| Formula | Symmetry | System | Functional | Remark | Result |
|---|---|---|---|---|---|
| tetragonal LiTlS | No. 129 | Li-on-Tl antisite defect | HSE06 | further charges may be stable | transition level above valence band (+2/0) 0.16 eV; transition level below conduction band (+2/0) 1.35 eV |
| baddeleyite-type hafnium oxide | - | substitutional S on the O site paired with substitutional Mg on the Hf site | r2SCAN | Mg_Hf–S_O(+4) may not be converged | transition level above valence band (+4/+2) 0.53 eV |
| tetragonal MgZnS₂ | No. 115 | vacant S site | HSE06 | further charges may be stable | transition level above valence band (+2/0) 2.03 eV; transition level below conduction band (+2/0) 1.78 eV; transition level above valence band (0/-1) 3.57 eV; transition level below conduction band (0/-1) 0.24 eV |
| Sr6YRh(BO3)6 | R-3 | Rh vacancy | HSE06 | - | transition level above valence band (-2/-3) 0.94 eV; transition level below conduction band (-2/-3) 3.45 eV |
| diamond (carbon) | - | Au on a lattice site | r²SCAN with HSE06 band edges | - | transition level above valence band (-1/-2) 4.72 eV; transition level below conduction band (-1/-2) 0.58 eV |
| kermesite (Sb2OS2) | P-1 | Sn on Sb's site, site 2i at 0.33 0.85 0.59 | r²SCAN+rVV10 with HSE06 band edges | further charges may be stable | transition level above valence band (+1/-1) 0.76 eV; transition level below conduction band (+1/-1) 1.20 eV |
| cubic Bi₃Ga₅O₁₂ | No. 230 | Ga self-interstitial | r²SCAN with HSE06 band edges | further charges may be stable | transition level above valence band (+3/+1) 2.92 eV; transition level below conduction band (+3/+1) 1.49 eV |
| hexagonal WS₂ (tungsten disulfide) | No. 187 | substitutional F on the S site, site 2h at 1/3 2/3 0.08 | HSE06 | - | transition level above valence band (+1/0) 0.69 eV; transition level below conduction band (+1/0) 0.99 eV; transition level above valence band (0/-1) 1.56 eV; transition level below conduction band (0/-1) 0.12 eV |
| monoclinic Ge(SeO₃)₂ | No. 14 | substitutional Sb on the Ge site | r²SCAN with HSE06 band edges | - | transition level above valence band (+1/-1) 3.90 eV; transition level below conduction band (+1/-1) 1.93 eV |
| rhombohedral RhGeTe₃ | No. 148 | substitutional O on the Te site | r²SCAN+rVV10 with HSE06 band edges | - | transition level above valence band (0/-1) 0.41 eV; transition level below conduction band (0/-1) 0.19 eV |
| trigonal BaGe₄O₉ (barium tetragermanate) | No. 150 | substitutional Sb on the Ge site, site 6g at 0.15 0.66 0.59 | HSE06 | The perfect crystal gains by a distortion that a defect or a carrier set off in another calculation, so it is probably unstable at 0 K, and these numbers are for the undistorted form | transition level above valence band (+1/-1) 3.85 eV; transition level below conduction band (+1/-1) 1.41 eV |
| Ge (germanium) | - | single vacancy | HSE06 | - | transition level above valence band (-3/-4) 0.71 eV; transition level below conduction band (-3/-4) 0.04 eV |
| kotoite-type magnesium orthoborate | - | vacant Mg site, site 2a at 0 0 0 | HSE06 | - | transition level above valence band (-1/-2) 1.91 eV; transition level below conduction band (-1/-2) 5.36 eV |
| monoclinic Cu₂CdGeTe₂Se₂ | No. 5 | substitutional F on the Se site | DD-RSH-CAM | - | transition level above valence band (+1/-1) 0.67 eV; transition level below conduction band (+1/-1) 0.38 eV |
| orthorhombic MgScGaO₄ | No. 74 | Mg-on-Sc antisite defect | HSE06 | further charges may be stable | transition level above valence band (0/-1) 0.71 eV; transition level below conduction band (0/-1) 4.07 eV |
| rock-salt barium oxide | No. 225 | substitutional C on the O site | DD-RSH-CAM | further charges may be stable | transition level above valence band (+4/0) 3.10 eV; transition level below conduction band (+4/0) 1.48 eV; transition level above valence band (0/-1) 3.78 eV; transition level below conduction band (0/-1) 0.81 eV; transition level above valence band (-1/-2) 4.48 eV; transition level below conduction band (-1/-2) 0.10 eV |
| HgZnS2 | Cm | S on Zn's site, site 2a at 0.49 0 0.48 | HSE06 | - | transition level above valence band (+4/+3) 0.09 eV; transition level below conduction band (+4/+3) 1.43 eV; transition level above valence band (+1/0) 0.59 eV; transition level below conduction band (+1/0) 0.93 eV |
| cubic perovskite strontium metasilicate | - | substitutional Co on the Sr site | r²SCAN with HSE06 band edges | further charges may be stable | transition level above valence band (+1/0) 1.06 eV; transition level below conduction band (+1/0) 3.66 eV; transition level above valence band (0/-1) 4.07 eV; transition level below conduction band (0/-1) 0.65 eV |
| triclinic SrSb₂F₁₂ | No. 2 | substitutional Cr on the Sb site | DD-RSH-CAM | - | transition level above valence band (-2/-3) 11.49 eV; transition level below conduction band (-2/-3) 0.05 eV |
| monoclinic Al₂Te₅ | No. 12 | H interstitial | r²SCAN+rVV10 with HSE06 band edges | - | transition level above valence band (+1/-1) 0.48 eV; transition level below conduction band (+1/-1) 0.95 eV |
| orthorhombic Sc₂Te₃ (scandium(III) telluride) | No. 70 | H interstitial | HSE06 | - | transition level above valence band (+1/-1) 0.38 eV; transition level below conduction band (+1/-1) 0.23 eV |
| tetragonal Mg₂NF | No. 141 | H interstitial | HSE06 | - | transition level above valence band (+1/-1) 2.54 eV; transition level below conduction band (+1/-1) 1.06 eV |
| trigonal AgAsTeO₆ | No. 163 | substitutional Sr on the Ag site | r²SCAN with HSE06 band edges | further charges may be stable | transition level above valence band (+1/0) 2.05 eV; transition level below conduction band (+1/0) 0.06 eV |
| hexagonal zinc telluride | No. 186 | substitutional Co on the Zn site | HSE06 | - | transition level above valence band (0/-1) 1.54 eV; transition level below conduction band (0/-1) 0.81 eV |